According to PBEsol ΔSCF on r²SCAN+rVV10 geometries, a surface Co atom (bonded to 9 Co, and to Ru of the adsorbate; 0.1 Å above the adsorbate-free surface's top heavy atom; one of 2 alike) beside intact adsorbed (benzene)(1,3-cyclohexadiene)ruthenium on clean (0001) surface of cobalt (coverage 1.19 per nm²) (remark: its lab check passed, but had no case like this; partly dissociated, with a bond stretched by over 18%; about the mean of a spin-split line) has a Co 2p3/2 binding energy shift relative to the substrate peak of -0.14 eV.